We ran HSE06 on LaZn3 [Pmmn, orthorhombic] and found that its formation enthalpy is -0.32 eV atom⁻¹.

We ran BEEF-vdW on ZnP2 [P63/mmc, hexagonal] (remark: without LO-TO splitting) and found that its highest phonon wavenumber at q = 0 (without LO–TO splitting) is 386 cm^-1.